r2SCAN run on AlZn2O2N (space group Cmc21) finished: electron Fröhlich parameter α_e = 0.940, electron polaron binding energy = 71 meV, polaron mass for electrons = 0.33 m0, valence-band Fröhlich constant = 2.39, E_bind of the hole polaron = 185 meV, polaron mass for holes = 3.1 m0